With r2SCAN + dilute-defect thermodynamics, we obtain for Ru2Al3 (I4/mmm) (0.2 at.% excess Al) (remark: this method missed its lab check on diffusion in compounds; a lower path may exist; uses lower magnetic states in which it wasn't relaxed) an Ea,eff(Ru_i, basal, 300 °C), formation + migration of 7.75 eV.